According to rVV10, a bromine-on-tellurium substitution (Br_Te) (next to 1 Mo and 2 Ta) in TaMo3Se6Te2 (P1, no. 1) (1 in every 4 substituted) has a density of states within about 0.4 eV of the Fermi energy of 0.269 states/eV per atom.
According to optB86b-vdW, the (100) surface of beta-silver gallium oxide (slab thickness = 13.6 Å) (remark: doubtful: it includes the strain energy of another functional's geometry) has a γ_surf of 1.01 J/m².
At the rVV10 level, a neutral Se vacancy (site 1 of 4) in Hf3Se4Te2 (P3m1) (36-atom cell) shows a density of states within about 0.4 eV of the Fermi energy of 0.342 states/eV per atom.
At the DFT-PBEsol level, the (110) surface of Ag7Al3 intermetallic (Pmm2, no. 25) (slab thickness = 9.4 Å) shows a density of states within about 0.2 eV of the Fermi energy of 0.319 states/eV per atom.
According to HSE06@PBE, a sheet of Sb2Se2S (remark: doubtful) has an E_vac − E_VBM of 5.59 eV.
According to HSE06+D3(BJ), the neutral selenium vacancy (V_Se) (site 2 of 4) in gallium aluminum selenide Ga3AlSe4 (P6_3mc, no. 186) (48-atom cell, chemical potentials of the pure elements) (remark: doubtful: it includes the strain energy of another functional's geometry) has a formation energy E_f of 4.01 eV.
At the DFT-PBEsol level, the silver lead tin chloride Ag2PbSnCl6 (R3, no. 146) shows a modulus of rigidity (Hill average) of 3.88 GPa, a VRH-averaged elastic modulus E of 11.16 GPa, a stiffness matrix element C11 of 39.25 GPa and a stiffness matrix element C12 of 33.93 GPa.
According to DFT-r2SCAN, a ruthenium-on-magnesium substitution (Ru_Mg) in AlB2-type magnesium diboride (1 in every 18 substituted) has a unit-cell edge length a of 3.055 Å, a length of lattice vector c of 3.499 Å, an average of the 12 shortest interatomic distances from the doping site of 2.447 Å and a volumetric strain based on volume per atom of -1.229 %.
At the PET-OMat-S+D3(BJ) (machine-learned potential) level, the hafnium titanium tin sulfide HfTiSnS6 (Cm, no. 8) (remark: without LO-TO splitting) shows a highest optical phonon frequency at Γ of 352 cm^-1.
According to DFT-HSE06, the (001) surface of W4Mo4Cr (Fmmm) (13.2 Å film) has a WF of 4.74 eV.
At the DFT-PBEsol level, the (100) surface of CdZn2SeTe2 (I-4m2) (4.3 Å film) shows an E_vac − E_VBM of 5.23 eV.
At the DFT-HSE06 level, V2NiCu intermetallic (P4/mmm, no. 123) shows a density of states within about 0.2 eV of the Fermi energy of 0.564 states/eV per atom and a ⟨v_F⟩ of 4.697 10⁵ m/s.
According to HSEsol, Cd substituting for Na (6-fold site) in Na5LaW4O16 (I41/a) (1 in 10) has a calculated maximum bandgap in the neighbourhood of the Fermi energy of 4.267 eV, a calculated ε(lowest unoccupied) − ε(highest occupied) of 1.105 eV, a net spin magnetization integrated over the cell of 1 μB and a maximum site-projected spin moment of 0.213 μB.
At the HSE12s level, the (100) surface of BaZn3Ga (I4mm) (4.5 Å film) (remark: doubtful: it includes the strain energy of another functional's geometry) shows a γ_surf of 0.75 J/m².
According to WC, MoP2 (molybdenum diphosphide) (Cmc2_1, no. 36) has a density of states within about 0.4 eV of the Fermi energy of 0.184 states/eV per atom.
According to HISS, the scandium iron arsenide ScFe4As2 (P4_2/mnm, no. 136) has a magnetic moment of 1.53 Bohr magnetons per atom.